Computed values

formula & space group & system & theory & remark & result \\
\hline
Pt4Ag4MgPb3 & Pmm2 & - & PBE & doubtful: it includes the strain energy of another functional's geometry & mixing energy relative to PtAgPb and PtAgMg in the Imma structure -3.453 meV/atom \\
Mo3S4Se2 & - & 2D sheet & RPBE & - & theoretical largest E_g near the Fermi energy 1.589 eV; theoretical energy gap between occupied and unoccupied states 1.589 eV \\
Sn2S3Te & P3m1 & Sb substituting for Te, 1 in 4 & PET-OMat-S (machine-learned potential) & doubtful: it includes the strain energy of another functional's geometry & energy of substitution -0.1 eV \\
Ta2CS & - & (11-20) film, about 8 Å thick (on the ordered crystal's own axes) & PBEsol & - & theoretical electronic band gap 0.0 eV \\